HSE06 gives a neutral vacancy on the germanium sublattice (V_Ge) (site 4 of 7) in Ge7 Si6 Sn1 in Cm (42-atom supercell, elemental reference states) (remark: doubtful: it includes the strain energy of another functional's geometry) an E_form of 2.46 eV.
PBEsol predicts that a neutral Ga vacancy in GaP in R-3m (28-atom cell, P-rich) has an E_form of 2.35 eV.
r2SCAN+rVV10 gives a neutral vacancy on the tungsten sublattice (v_W) (site 3 of 3) in S5 Se3 V1 W3 in Pm (24-atom supercell, elemental reference states) an E_form of 5.50 eV.
HSE06 predicts that a neutral vacancy on the indium sublattice (V_In) (site 3 of 3) in As2 In5 Sb3 in C2/m (30-atom supercell, elemental reference states) (remark: doubtful: it includes the strain energy of another functional's geometry) has an E_form of 0.55 eV.